First-principles data

At the r2SCAN meta-GGA level, tetragonal Al4Ta2Ca [I4/mmm, no. 139] shows a magnetic moment of 0.00 μB per atom.

At the vdW-DF3-opt2 level, orthorhombic HfGeTe4 [Cmc2_1, no. 36] shows a magnetic moment of 0.00 μB per atom.

According to HSE06 hybrid DFT, tetragonal ZnCd2MgTe4 [I-4, no. 82] has a magnetic moment of 0.00 μB per atom.

At the r2SCAN meta-GGA level, rhombohedral Pb2TeS [R-3m, no. 166] shows a magnetic moment of 0.00 μB per atom.